Calculated properties

| Compound | Space group | Functional | Result |
|---|---|---|---|
| Na$_{2}$BaNp$_{2}$O$_{7}$ | #139 | r²SCAN | net magnetic moment 0.00 μB per atom |
| Ca$_{2}$PbMgBr$_{8}$ | #10 | r2SCAN + spin-orbit coupling | valence spin splitting 0.00 meV; valence spin splitting coefficient α 0.00 eV Å; conduction spin splitting 0.00 meV; conduction spin splitting coefficient α 0.00 eV Å |
| MoRu$_{4}$Ga$_{3}$ | #139 | r²SCAN | quadrupole coupling size (Ru) 27.0 MHz; highest NQR line (Ru) 7.48 MHz |
| PrNiIn | P-62m | r²SCAN | states at the Fermi level per eV per atom of its element (Pr 5d) 1.06; states at the Fermi level per eV per atom of its element (Ni 3d) 0.65; states at the Fermi level per eV per atom of its element (In 5s) 0.045; states at the Fermi level per eV per atom of its element (In 5p) 0.92 |
| Cs$_{2}$CuVSe$_{4}$ | #70 | r2SCAN+rVV10 | electron mass (along a) 1.7 m_e; electron mass (along c) 4.4 m_e; electron mass (along b) 4.9 m_e |
| Ca$_{2}$Pd$_{8}$As | #38 | r²SCAN | plasma frequency 3.44 eV; rms Fermi velocity 4.11 ×10⁵ m/s; resistivity times mean free path 18.3 ×10⁻¹⁶ Ω m²; lowest plasma frequency 2.39 eV; highest plasma frequency 3.95 eV; resistivity times mean free path along best axis 13.7 ×10⁻¹⁶ Ω m² |
| BaMnO$_{2}$At | #63 | r2SCAN+U+rVV10 | electrons per atom (filled shells, Ba 5p) 5.9; band centre from the valence band top (filled shells, Ba 5p) -11.61 eV; electrons per atom (filled shells, Mn 3d) 5.0; band centre from the valence band top (filled shells, Mn 3d) -3.73 eV; electrons per atom (filled shells, O 2p) 5.2; band centre from the valence band top (filled shells, O 2p) -2.96 eV |
| PtSe$_{2}$ | #166 | r2SCAN+rVV10 shifted to the HSE06 gap | refractive index at 589 nm (across c) 5.76; refractive index at 589 nm (along c) 3.78 |
| Ti4Ru5Ga | P4/mmm | r²SCAN | theoretical band gap 0.00 eV |
| KNaZnS$_{2}$ | #15 | r2SCAN+rVV10 | volume 24.0 Å³ per atom |
| CaAg$_{5}$SbO$_{6}$ | #163 | r2SCAN shifted to the HSE06 gap | refractive index at long wavelengths 2.35; electronic permittivity 5.54; refractive index at 589 nm 2.58; birefringence at long wavelengths 0.023; birefringence at 589 nm 0.063; onset of direct absorption at 1 per μm 2.29 eV |
| Ti$_{3}$CoTe | #11 | r²SCAN | electrons per atom (filled shells, Te 5p) 4.5; band centre from the Fermi level (filled shells, Te 5p) -4.98 eV |
| CaLaFeWO$_{6}$ | #1 | r2SCAN+U shifted to the HSE06 gap | refractive index at 589 nm (at 46° from a) 2.38; refractive index at 589 nm (at 21° from c) 2.47; refractive index at 589 nm (at 47° from b) 2.55 |
| ZnMn$_{5}$Cl$_{12}$ | #12 | r2SCAN+U+rVV10 | hole mass within layers 1.9 m_e; hole density of states mass 3.7 m_e; effective density of valence states at 300 K 1.8e+20 per cm³; distance to the next valence band of its spin 0.00 eV; distance to the valence top of the other spin 0.15 eV |
| Sc$_{6}$Sb$_{3}$TeSe$_{2}$ | #12 | r²SCAN | reflectance (450 nm) 37 %; reflectance (550 nm) 34 %; reflectance (633 nm) 34 %; reflectance (650 nm) 34 % |
| LiCdZnF$_{6}$ | #102 | r²SCAN | mean Bader basin volume (Li) 3.1 Å³; mean Bader basin volume (Cd) 13.4 Å³; mean Bader basin volume (Zn) 7.8 Å³; mean Bader basin volume (F) 14.0 Å³ |